Computed values

| compound | space group | case | theory | remark | result |
|---|---|---|---|---|---|
| Mg2SnGeO6 | R3 | - | DFT-PBEsol | - | lowest zone-centre optic mode frequency (negative when imaginary) 202.2 1/cm |
| Sr2ScNbO6 | Pmm2 | - | MACE-MPA-0 (machine-learned potential) | - | lowest zone-centre optic mode frequency (negative when imaginary) -115.2 1/cm |
| In5N2P3 | Cm | -3% biaxial (11-20) strain at constant perpendicular cell length | DFT-r2SCAN | - | ⟨dNN⟩ 2.281 Å; distance from phosphorus to the closest atom in its first coordination shell 2.433 Å; longest center-to-vertex distance in the P coordination polyhedron 2.487 Å |
| WTi2ReS8 | Pmm2 | - | MACE-MPA-0 (machine-learned potential) | doubtful: it includes the strain energy of another functional's geometry | formation energy from the elements -0.87 eV atom⁻¹ |